A Si_i center in 3C-SiC (F-43m) (3C polytype, charge state +1, S = 1/2, approximately Cs symmetry) was studied in DD-PBE0 on HSE06 geometries (remark: this charge is never the stable one; the state is in doubt), where its net spin on all the C atoms equals 0.32 electrons and its net spin on all the Si atoms equals 0.68 electrons.